Computed values

PET-MAD-S 1.6 (machine-learned potential) run on B5N3PAs in Imm2 finished: formation energy from the elements = -0.40 eV/atom
LDA run on ordered Mg0.25Cd0.25Hg0.5Se in P3m1 finished: formation energy from the elements = -0.53 eV/atom
MACE-MPA-0 (machine-learned potential) run on Sc3BiO in Pm-3m finished: formation energy from the elements = -1.42 eV/atom
mBEEF run on NiCu2 in P-3m1 finished: formation energy from the elements = 0.03 eV/atom